Formula & System & Method & Remark & Result \\
\hline
Ho$_{2}$O$_{2}$Se(01$\bar{1}$1) on c-BN(110) & - & r2SCAN+rVV10 with HSE06 band edges & 4f levels left out & valence band offset E$_{v}$(Ho$_{2}$O$_{2}$Se) − E$_{v}$(BN) 1.53 eV; conduction band offset E$_{c}$(Ho$_{2}$O$_{2}$Se) − E$_{c}$(BN) -1.30 eV \\
amorphous HfO$_{2}$/Zr$_{3}$Ir interface & - & r2SCAN with HSE06 band edges & a learned potential made the glass; doubtful & Schottky barrier Φ$_{p}$ 4.353 eV \\
Cs$_{2}$S$_{3}$(110) on monoclinic HfO$_{2}$(10$\bar{1}$) & - & r2SCAN+rVV10 with HSE06 band edges & - & valence band offset E$_{v}$(Cs$_{2}$S$_{3}$) − E$_{v}$(HfO$_{2}$) 2.82 eV; conduction band offset E$_{c}$(Cs$_{2}$S$_{3}$) − E$_{c}$(HfO$_{2}$) -0.42 eV \\
3C-SiC(110)–HfIr$_{3}$ interface & - & r2SCAN with HSE06 band edges & this method failed its lab check & Schottky barrier Φ$_{n}$ 0.78 eV; Schottky barrier Φ$_{p}$ 1.44 eV \\
InP(001)–Au$_{3}$Cu interface & - & r2SCAN & - & areal energy density of the interface 0.57 J m-2 \\
ZnGeAs$_{2}$(110) on ZnSnP$_{2}$(110) & - & HSE06 & not checked against measurements & valence band offset E$_{v}$(ZnGeAs$_{2}$) − E$_{v}$(ZnSnP$_{2}$) 0.40 eV; conduction band offset E$_{c}$(ZnGeAs$_{2}$) − E$_{c}$(ZnSnP$_{2}$) -0.27 eV \\
MgAu on ZnO(0001) & - & r2SCAN with HSE06 band edges & this method failed its lab check & Schottky barrier Φ$_{n}$ -0.69 eV; Schottky barrier Φ$_{p}$ 3.19 eV \\
Zr(0001) on TaB(101) (CrB structure) & - & r2SCAN+rVV10 & - & interfacial work of separation 4.29 J m-2; W$_{ad}$ (capped at 2γ_metal) 3.90 J m-2; equilibrium contact angle 0 degrees; equilibrium interfacial distance d$_{0}$ 1.85 Å \\
P-3m1 SrMg2Bi2(0001) on Pnma SrHfO3(010) & - & r2SCAN+rVV10 with HSE06 band edges & - & valence band offset E$_{v}$(SrMg$_{2}$Bi$_{2}$) − E$_{v}$(SrHfO$_{3}$) 4.56 eV; conduction band offset E$_{c}$(SrMg$_{2}$Bi$_{2}$) − E$_{c}$(SrHfO$_{3}$) -0.62 eV \\
Cu$_{3}$Au(111)/HfO$_{2}$(110) (polar orthorhombic hafnia structure) & - & r2SCAN+rVV10 & - & equilibrium interfacial distance d$_{0}$ 2.13 Å \\
Fm-3m Au(111) on Fm-3m CaO(100) & - & r2SCAN+rVV10 with HSE06 band edges & this method failed a lab check: a barrier's change between two metals on one substrate & Schottky barrier Φ$_{n}$ 3.86 eV; Schottky barrier Φ$_{p}$ 1.45 eV \\
Fd-3m LuRh2(110) on Ia-3 In2O3(110) & - & r2SCAN+rVV10 with HSE06 band edges & this method failed a lab check: a barrier's change between two metals on one substrate & Schottky barrier Φ$_{n}$ -0.34 eV; Schottky barrier Φ$_{p}$ 2.94 eV \\
P-for-As substitution at the Pd/GaAs interface, Pd(001) on GaAs(001) & 1.56×10¹⁴ atoms/cm² & r2SCAN & an idealized interface; this method failed its lab check on Si and Ge & energy for As-site substitution in the GaAs interior with respect to the main interfacial site 0.03 eV; relative energy when substituting for As in the 8th GaAs atomic layer (main interface site = 0) 0.03 eV; relative energy for As-site substitution in the fourth GaAs atomic layer (main interface site = 0) 0.04 eV; solute energy relative to the main interface site (substituted for As, second atomic layer on the GaAs side) 0.00 eV \\
GaSb(001)–HfGe$_{2}$ interface & - & r2SCAN with HSE06 band edges & this method failed a lab check: a barrier's change between two contacts on one III–V crystal; this method failed a lab check: a barrier's change between two nitrides or other such compounds on Si or Ge & Schottky barrier Φ$_{n}$ 0.41 eV; Schottky barrier Φ$_{p}$ 0.13 eV \\
Fm-3m LaTe(100) on P63/mmc InGaO3(10-12) & - & r2SCAN+rVV10 with HSE06 band edges & this method failed a lab check: a barrier's change between two metals on one substrate & Schottky barrier Φ$_{n}$ -0.58 eV; Schottky barrier Φ$_{p}$ 3.87 eV \\
In0.875Al0.125As/GaSb on GaSb(001) & - & HSE06 + SOC & - & conduction band offset E$_{c}$(GaSb) − E$_{c}$(In$_{0.875}$Al$_{0.125}$As) 0.726 eV; valence band offset E$_{v}$(In$_{0.875}$Al$_{0.125}$As) − E$_{v}$(GaSb) -0.585 eV; calculated band gap of In$_{0.875}$Al$_{0.125}$As 0.448 eV; calculated band gap of GaSb 0.589 eV \\
FeGa$_{3}$(111) on MgB$_{4}$(100) & - & r2SCAN+rVV10 with HSE06 band edges & - & valence band offset E$_{v}$(FeGa$_{3}$) − E$_{v}$(MgB$_{4}$) -1.15 eV; conduction band offset E$_{c}$(FeGa$_{3}$) − E$_{c}$(MgB$_{4}$) -0.90 eV \\
F-43m CdS(100) on I-42d CdSnAs2(100), fit 3 & - & HSE06 & not checked against measurements & valence band offset E$_{v}$(CdS) − E$_{v}$(CdSnAs$_{2}$) -1.73 eV; conduction band offset E$_{c}$(CdS) − E$_{c}$(CdSnAs$_{2}$) 0.19 eV \\
Cd0.4375Mg0.5625Se/In0.4375Al0.5625As on InP(110) & - & HSE06 + SOC & this method failed a lab check: barrier for electrons & conduction band offset E$_{c}$(In$_{0.4375}$Al$_{0.5625}$As) − E$_{c}$(Cd$_{0.4375}$Mg$_{0.5625}$Se) 0.136 eV \\
Ag(001)/LiGaO$_{2}$(010) (β-NaFeO2 structure) & - & r2SCAN+rVV10 & - & equilibrium interfacial distance d$_{0}$ 2.03 Å \\
Rb$_{2}$O(100) covered by LaNbO$_{4}$(110) & - & r2SCAN+rVV10 & - & interfacial work of separation 1.51 J m-2; shortest interfacial contact distance 2.20 Å; interface dipole 2.56 eV \\
amorphous HfO$_{2}$/crystalline MoZrN$_{2}$ interface, with 7 interfacial O atoms per nm² & - & r2SCAN & a learned potential made the glass & vacuum work function of the electrode cleaved from the insulator 5.394 eV \\
Zn$_{0.625}$Mg$_{0.375}$S/MgS heterojunction (substrate: GaAs(110)) & - & HSE06 + SOC & - & conduction band offset E$_{c}$(MgS) − E$_{c}$(Zn$_{0.625}$Mg$_{0.375}$S) 0.531 eV; valence band offset E$_{v}$(Zn$_{0.625}$Mg$_{0.375}$S) − E$_{v}$(MgS) 0.732 eV; calculated band gap of Zn$_{0.625}$Mg$_{0.375}$S 3.269 eV; calculated band gap of MgS 4.532 eV \\
Ba$_{2}$PdF$_{6}$(100) covered by TiIr$_{3}$(100) & - & r2SCAN+rVV10 & this method failed a lab check: work of separation & interfacial work of separation 1.48 J m-2 \\
AlN(0001)–BeCu interface & - & r2SCAN & - & areal energy density of the interface 1.77 J m-2 \\
bilayer SnSe & - & r2SCAN+rVV10 & - & work of adhesion 0.501 J m-2; k$_{s}$ 36.8 GPa/nm; vdW gap between facing atomic planes 2.771 Å \\
amorphous HfO$_{2}$/In$_{3}$Ru interface & - & r2SCAN & a learned potential made the glass & vacuum work function of the electrode cleaved from the insulator 4.030 eV; ideal work of separation with unrelaxed surfaces 0.585 J m-2 \\
Hf$_{2}$N$_{2}$S(0001) covered by VP(10$\bar{1}$0) & - & r2SCAN+rVV10 & this method failed a lab check: work of separation & interfacial work of separation 1.43 J m-2 \\
CdCN$_{2}$(01$\bar{1}$2) on Ge$_{2}$Sb$_{2}$Te$_{5}$(0001) & - & r2SCAN+rVV10 with HSE06 band edges & - & valence band offset E$_{v}$(CdCN$_{2}$) − E$_{v}$(Ge$_{2}$Sb$_{2}$Te$_{5}$) -0.72 eV; conduction band offset E$_{c}$(CdCN$_{2}$) − E$_{c}$(Ge$_{2}$Sb$_{2}$Te$_{5}$) 2.55 eV \\
amorphous HfSiO$_{4}$/W$_{3}$Hf interface & - & r2SCAN & a learned potential made the glass & vacuum work function of the electrode cleaved from the insulator 3.533 eV; ideal work of separation with unrelaxed surfaces 2.499 J m-2 \\
monolayer WSSe (S side down) on Ru(11-20) & - & r2SCAN+rVV10 & - & work of separation without relaxation 1.718 J m-2; monolayer–substrate separation 2.065 Å; contact work function 4.441 eV; vacuum level shift on adding the 2D layer -0.368 eV \\
LaYO$_{3}$(100) covered by Zr(0001) & - & r2SCAN+rVV10 & this method failed a lab check: work of separation & interfacial work of separation 2.00 J m-2 \\